GGA-PBE predicts that rhombohedral Cs₄GaNbBr₁₂ (No. 166) (+1% strain along the [11̄00] axis, no transverse cell relaxation) has a calculated smallest valence-to-conduction band gap at the same k-point of 0.377 eV.